{"formula": "Pt2SnSb", "sg": "Pmma", "xc": "r²SCAN", "electronic DOS at the Fermi energy [per eV per atom]": 0.43}
{"formula": "Ca2Au2Ga", "sg": "C2/m", "xc": "r²SCAN", "electronic DOS at the Fermi energy [per eV per atom]": 0.60}
{"formula": "Sr2RhPd4Sn3", "sg": "P-4m2", "xc": "r²SCAN", "electronic DOS at the Fermi energy [per eV per atom]": 0.74}
{"formula": "TiNb2Se6", "sg": "C2/m", "xc": "r²SCAN+rVV10", "electronic DOS at the Fermi energy [per eV per atom]": 0.56}
{"formula": "Y2CrTcSi2C", "sg": "Cm", "xc": "r²SCAN", "electronic DOS at the Fermi energy [per eV per atom]": 0.51}
{"formula": "Y2NS", "sg": "P63/mmc", "xc": "r²SCAN", "electronic DOS at the Fermi energy [per eV per atom]": 0.37}
{"formula": "Ba8RhPt2Au", "sg": "P2/m", "xc": "r²SCAN", "electronic DOS at the Fermi energy [per eV per atom]": 0.35}
{"formula": "BaCo2Ge2", "sg": "I4/mmm", "xc": "r²SCAN", "electronic DOS at the Fermi energy [per eV per atom]": 0.29}
{"formula": "Y2IrCu", "sg": "P21/m", "xc": "r²SCAN", "electronic DOS at the Fermi energy [per eV per atom]": 0.77}
{"formula": "TcBe22", "sg": "Fd-3m", "xc": "r²SCAN", "electronic DOS at the Fermi energy [per eV per atom]": 0.14}
{"formula": "LaYRh6B4", "sg": "Pmmm", "xc": "r²SCAN", "electronic DOS at the Fermi energy [per eV per atom]": 0.41}
{"formula": "SrAg3F12", "sg": "R-3c", "xc": "r²SCAN", "electronic DOS at the Fermi energy [per eV per atom]": 0.57}
{"formula": "Hf6Rh7Al16", "sg": "Fm-3m", "xc": "r²SCAN", "electronic DOS at the Fermi energy [per eV per atom]": 0.55}
{"formula": "Y5Rh3", "sg": "P-1", "xc": "r²SCAN", "electronic DOS at the Fermi energy [per eV per atom]": 0.75}
{"formula": "Hf4ZnC2", "sg": "Cmcm", "xc": "r²SCAN", "electronic DOS at the Fermi energy [per eV per atom]": 0.38}
{"formula": "CaMgIn6", "sg": "P4/mmm", "xc": "r²SCAN", "electronic DOS at the Fermi energy [per eV per atom]": 0.45}
{"formula": "Sc2MgMnC", "sg": "P4/mmm", "xc": "r²SCAN", "electronic DOS at the Fermi energy [per eV per atom]": 0.60}
{"formula": "ScCuSn2", "sg": "Cmcm", "xc": "r²SCAN", "electronic DOS at the Fermi energy [per eV per atom]": 0.37}
{"formula": "CaLa2Au6", "sg": "P6/mmm", "xc": "r²SCAN", "electronic DOS at the Fermi energy [per eV per atom]": 0.69}
{"formula": "La3Rh3Zn", "sg": "Cmcm", "xc": "r²SCAN", "electronic DOS at the Fermi energy [per eV per atom]": 0.64}
{"formula": "MoCr3Pd12", "sg": "P4/mmm", "xc": "r²SCAN", "electronic DOS at the Fermi energy [per eV per atom]": 0.95}
{"formula": "La3Zn4Ge4", "sg": "C2/m", "xc": "r²SCAN", "electronic DOS at the Fermi energy [per eV per atom]": 0.27}
{"formula": "Zr6RuCl15", "sg": "Im-3m", "xc": "r²SCAN+rVV10", "electronic DOS at the Fermi energy [per eV per atom]": 0.41}
{"formula": "BaBi2CuS4", "sg": "Cmcm", "xc": "r²SCAN+rVV10", "electronic DOS at the Fermi energy [per eV per atom]": 0.15}